DFT results

4H-SiC (space group P6<sub>3</sub>mc), pair made of a F atom occupying a C lattice site and F in an interstitial position (F<sub>C</sub>–F<sub>i</sub>), polytype 4H, quasicubic (k) site of the C sublattice, defect charge +1, total spin 1/2, local symmetry ≈ C1
functional: HSE06
remark: probably depends on the cell's size
net unpaired spin on all carbon atoms combined: 0.21 electrons
net unpaired spin on all fluorine atoms combined: 0.06 electrons
net unpaired spin on all silicon atoms combined: 0.73 electrons